crystal & case & functional & remark & adatom adsorption energy vs. free atom, sign chosen so that positive means bound [eV] \\
\hline
single Mo adatom on Si(111), with one CH3 on each top Si atom & no reaction with the surface & r2SCAN+rVV10 & this method missed its lab check; an atom lies within the surface & 1.86 \\
lone Ru ad-atom directly on InP(110), with no layer in between & any adsorbate–surface reaction included & r2SCAN+rVV10 & this method missed its lab check; an atom lies within the surface; it reacts with the surface, and a lower structure may well be missing & 4.22 \\
individual Ti atom on the (110) surface of Mo & no reaction with the surface & RPBE & the same calculation in r2SCAN+rVV10 missed its lab check & 4.67 \\
a single Rh adatom on bare Ge(100), with buckled dimers (p(2×2)) & including any reaction with the surface & PBEsol & the same calculation in r2SCAN+rVV10 missed its lab check; an atom lies within the surface; it reacts with the surface, and a lower structure may well be missing & 5.83 \\
lone Ru ad-atom directly on ZrN(100), with no layer in between & no reaction with the surface & PBEsol & the same calculation in r2SCAN+rVV10 missed its lab check & 5.37 \\
lone W ad-atom directly on GaAs(110), with no layer in between & any adsorbate–surface reaction included & r2SCAN+rVV10 & this method missed its lab check; it reacts with the surface, and a lower structure may well be missing & 4.02 \\
individual Pt atom on the (111) surface of Al & no reaction with the surface & RPBE & the same calculation in r2SCAN+rVV10 missed its lab check & 5.63 \\
single Ru adatom on bare Si0.5Ge0.5(100), with buckled dimers (p(2×2)) & any adsorbate–surface reaction included & rev-vdW-DF2 & the same calculation in r2SCAN+rVV10 missed its lab check; it reacts with the surface, and a lower structure may well be missing & 5.37 \\
single Pd atom adsorbed on TiN(111) with a monolayer of NH in the positions the next N layer would occupy & no reaction with the surface & PBEsol & the same calculation in r2SCAN+rVV10 missed its lab check; an idealized termination & 1.58 \\
single W adatom on α-cristobalite SiO2(101) with 4.9 Si-CH3 per nm² & no reaction with the surface & rev-vdW-DF2 & the same calculation in r2SCAN+rVV10 missed its lab check; rests on an intact structure that is metastable against reacting with the surface & 0.30 \\
individual Mo atom on the (110) surface of W & no reaction with the surface & r2SCAN+rVV10 & this method missed its lab check & 5.24 \\
individual Ag adatom on a bare (100)-oriented cubic TaN substrate with structural distortion & no reaction with the surface & PBEsol & the same calculation in r2SCAN+rVV10 missed its lab check; a soft, vacancy-free slab, unlike the real crystal & 1.93 \\